With rev-vdW-DF2 on r2SCAN+rVV10 geometries, we obtain for one Ne atom in hydrogenated a-SiCN containing 21 atom % H (Si46N32C26H28 supercell) (most stable site in a single supercell, center 2.21 Å from the nearest unperturbed host atom, shortest guest–host distance d(Ne–H) = 2.22 Å) (remark: not checked against measurements; the glass is a bond-switching model) a solution energy (from the free gas, negative if bound) of -0.02 eV. With PBE0-D3(BJ) on r2SCAN+rVV10 geometries, we obtain for one N2 molecule in amorphous SiOCN (hydrogen content 11 at.%, cell composition Si40O40N18C10H14) (most stable site in a single supercell, center 2.93 Å from the nearest unperturbed host atom, shortest guest–host distance d(N–H) = 2.34 Å) (remark: not checked against measurements; the glass is a bond-switching model; for the intact gas, which may also react with the glass) a solution energy (from the free gas, negative if bound) of -0.33 eV. Calculations on hydrogen at an interstitial site (H_i) in Ru (P63/mmc) (most favorable position, H 6-fold coordinated by Ru, with respect to H in gaseous H2) with PBEsol on rescaled r2SCAN geometries yield a solution energy (without zero-point energy) of 0.10 eV and a solution energy (with zero-point energy from r2SCAN) of 0.15 eV. Calculations on an extra Co atom in amorphous HfO2 (charge +3, Fermi level at mid-gap, mean over cells' lowest sites) with r2SCAN+rVV10 on r2SCAN geometries (remark: not checked against measurements; a learned potential made the glass) yield a solution energy (against bulk Co) of 1.90 eV and a solution energy (against a free Co atom) of -2.99 eV. Calculations on an extra Li atom in hydrogenated amorphous carbon (a-C:H) with 36% H (charge 0, mean over cells' lowest sites) with DFT (r2SCAN) (remark: not checked against measurements; the glass is a bond-switching model; charge or spin leaves the guest in some cells) yield a solution energy (against bulk Li) of -0.15 eV and a solution energy (against a free Li atom) of -1.73 eV. Calculations on one Ne atom in OSG (SiCOH) with one methyl group per Si atom (modeled as Si22C22O33H66) (most stable site in a single supercell, center 2.54 Å from the nearest unperturbed host atom, shortest guest–host distance d(Ne–H) = 2.61 Å) with PBE0-D3(BJ) on r2SCAN+rVV10 geometries (remark: not checked against measurements; the glass is a bond-switching model) yield a solution energy (from the free gas, negative if bound) of -0.05 eV. With HSE06 on r2SCAN geometries, we obtain for an extra K atom in hydrogenated amorphous carbon (a-C:H) with 36% H (charge +1, Fermi level at mid-gap, mean over cells' lowest sites) (remark: not checked against measurements; the glass is a bond-switching model; the glass settled further in some cells) a solution energy (against a free K atom) of -0.96 eV. Calculations on one HCl molecule in borophosphosilicate glass (BPSG) with 3 B and 2 P atoms per 14 Si atoms (Si28B6P4O75 cell) (most stable site in a single supercell, center 3.12 Å from the nearest unperturbed host atom, shortest guest–host distance d(H–O) = 1.72 Å) with r2SCAN on r2SCAN+rVV10 geometries (remark: not checked against measurements; the glass is a bond-switching model; for the intact gas, which may also react with the glass) yield a solution energy (from the free gas, negative if bound) of -0.33 eV. Calculations on a single Bi atom inserted into an organosilicate glass network (SiCOH) with a 2:3 ratio of methyl groups to Si atoms (q = +1, EF = Eg/2 above the VBM, average of the lowest-energy sites of all cells) with DD-PBE0 on r2SCAN geometries (remark: not checked against measurements; the glass is a bond-switching model) yield a solution energy (against a free Bi atom) of 0.37 eV. With RPBE on r2SCAN geometries, we obtain for Ga on Ni's site in NiSi (Pnma) (rich limits set by the pure elements or spontaneous vacancies, ignoring other compounds) (remark: not checked against measurements) a solution energy (Ni-rich, Ga from bulk Ga) of 2.62 eV and a solution energy (Si-rich, Ga from bulk Ga) of 1.70 eV. With rev-vdW-DF2 on r2SCAN+rVV10 geometries, we obtain for one N2 molecule in hydrogenated amorphous silicon nitride (SiN:H) with 20% H (modelled as Si44N62H26) (at one cell's lowest site, centred 2.13 Å from the nearest atom of the undisturbed glass, closest contact N to H 2.11 Å) (remark: not checked against measurements; the glass is a bond-switching model; for the intact gas, which may also react with the glass) a solution energy (from the free gas, negative if bound) of 0.54 eV. Calculations on In_i in amorphous Ta2O5 (q = +3, EF = Eg/2 above the VBM, average of the lowest-energy sites of all cells) with r2SCAN+rVV10 on r2SCAN geometries (remark: not checked against measurements; a learned potential made the glass) yield a solution energy (against bulk In) of -1.77 eV and a solution energy (against a free In atom) of -4.41 eV. With RPBE on rescaled r2SCAN geometries, we obtain for hydrogen trapped by the nickel vacancy in Ni3Al (Pm-3m) (Ni vacancy creation plus H insertion beside 5 Ni, chemical potentials set by H2 gas and pure nickel) (remark: not checked against measurements; run without spin, though r2SCAN would give the crystal moments) a solution energy (without zero-point energy) of 1.01 eV and a solution energy (with zero-point energy from r2SCAN) of 1.03 eV. With PBE0-D3(BJ) on r2SCAN+rVV10 geometries, we obtain for one Ar atom in SiO2 glass (most stable site in a single supercell, center 3.05 Å from the nearest unperturbed host atom, shortest guest–host distance d(Ar–O) = 3.10 Å) (remark: not checked against measurements; a learned potential made the glass) a solution energy (from the free gas, negative if bound) of -0.16 eV. With DFT (r2SCAN), we obtain for palladium incorporated on the nickel sublattice (PdNi) in NiAl (Pm-3m) (remark: not checked against measurements) a solution energy (against bulk Pd and bulk Ni) of -0.19 eV. Calculations on Fe_i in amorphous SiO2 (q = -1, EF = Eg/2 above the VBM, average of the lowest-energy sites of all cells) with DD-PBE0 on r2SCAN geometries (remark: not checked against measurements; a learned potential made the glass) yield a solution energy (against a free Fe atom) of 2.90 eV.